Calculated properties

| formula | symmetry | case | theory | result |
|---|---|---|---|---|
| Ag4CuIn | Amm2, orthorhombic | - | PBEsol | density of states within about 0.2 eV of the Fermi level 0.290 states/eV per atom; shear modulus (Hill average) 25.28 GPa; Young's modulus (Hill average) 70.49 GPa; Poisson's ratio (Hill average) 0.394; longitudinal speed of sound in a polycrystal 3.773 km/s; transverse speed of sound in a polycrystal 1.578 km/s |
| Ti5WRu4 | P4/mmm, tetragonal | (1 1 0) surface plane, 8.6 Å thick film | HSE06 | density of states within about 0.2 eV of the Fermi level 0.596 states/eV per atom |
| SrZn2Al5 | Immm, orthorhombic | - | HSE06 | density of states within about 0.2 eV of the Fermi level 0.205 states/eV per atom |
| Au2Zn2Al | Cmc21 | - | HSE06 | density of states within about 0.2 eV of the Fermi level 0.178 states/eV per atom |
| SrLa5In4 | P4/mmm | (110) surface, 8.3 Å film | r²SCAN+D3(BJ)-ATM+SOC | density of states within about 0.2 eV of the Fermi level 1.221 states/eV per atom |
| Fe2PdNi6 | C2/m, monoclinic | - | PBEsol | density of states within about 0.2 eV of the Fermi level 1.032 states/eV per atom; spin polarisation near the Fermi level -66.97 %; shear modulus (Hill average) 95.35 GPa; Young's modulus (Hill average) 249.7 GPa; largest spin moment on one atom 2.836 μB; Poisson's ratio (Hill average) 0.309 |
| Hf2Nb3C2N3 | C2/m, monoclinic | - | HSE06 | density of states within about 0.2 eV of the Fermi level 0.287 states/eV per atom |
| TiSiSb | - | (100) surface slab, approximately 9 Å thick, indexed in the unit cell of the ordered structure | r²SCAN | density of states within about 0.2 eV of the Fermi level 0.661 states/eV per atom |